When the (110) face of Cd2SSe (space group P4/mmm) (5.5 Å thick film) is calculated with DFT-LDA, the E_vac − E_VBM is 5.41 eV.
We ran optB88-vdW on the (100) face of Ga2AlSb3 (space group Imm2) (4.3 Å thick film) and found that its E_vac − E_VBM is 4.91 eV.
When the (001) face of tetragonal GeO2 (5.8 Å thick film) is calculated with GGA-PBE, the E_vac − E_VBM is 8.05 eV.
We ran GGA-PBE on a (110) thin film of ScInN2 (~9 Å slab cut parallel to the {100} planes of the cubic parent structure) and found that its E_vac − E_VBM is 3.77 eV.
We ran vdW-DF on the (010) face of GaAl3S6 (space group Cm) (7.2 Å thick film) and found that its E_vac − E_VBM is 5.83 eV.
When the (0001) face of Na3As-type Na3P (13.2 Å thick film) is calculated with GGA-PBEsol, the E_vac − E_VBM is 2.66 eV.
We ran GGA-PBE on the (010) surface of Bi2Sb2Se3Te3 (space group Cm) (6.3 Å film) and found that its E_vac − E_VBM is 4.80 eV.
When the (001) surface of BaLa2ZrO6 (space group P21/c) (6.0 Å film) is calculated with HSE06@PBE, the E_vac − E_VBM is 5.88 eV.